Within LDA, CaCoSb₂ (P4/nmm) (remark: doubtful: the k-mesh, or the interpolation on it, may be too coarse) is found to have a MCA energy (positive for easy-axis anisotropy) of 0.004 meV/atom and a magnetocrystalline anisotropy constant K (K > 0 for an easy axis) of 0.033 MJ/m³.
Within mBEEF, SnIn2GeP4 (Fmm2) (-3% biaxial strain in the (001) plane) is found to have a D(E) averaged from about 0.2 eV below to about 0.2 eV above E_F of 0.126 states/eV per atom.
Within r2SCAN, NaLiPb2Cl6 (R3) (on the lattice of NaLiSn2Cl6) is found to have a theoretical band gap of 4.2 eV.
PbHg₄S₂Se₃ (Imm2) was studied in PET-MAD-S 1.6 (machine-learned potential), where its atomic volume equals 30 Å3/atom.
Within RPA@r2SCAN, Tl₂NbO₃F (I4mm) is found to have a heat of formation of -2.1 eV per atom.
Within optB86b-vdW, V₆ON₅ (I4/mmm) (remark: doubtful: it includes the strain energy of another functional's geometry) is found to have a heat of formation of -1.0 eV per atom.
Within LDA (VWN), RuMoN2 (R-3m) (on the lattice of TiMoN2) is found to have a D(E) averaged from about 0.2 eV below to about 0.2 eV above E_F of 0.960 states/eV per atom and a mean Fermi speed of 3.205 10⁵ m/s.
NaAu₃HfTe₄ (P4̄3m) (+3.6% (001) biaxial strain) was studied in r2SCAN, where its atomic volume equals 32 Å3/atom.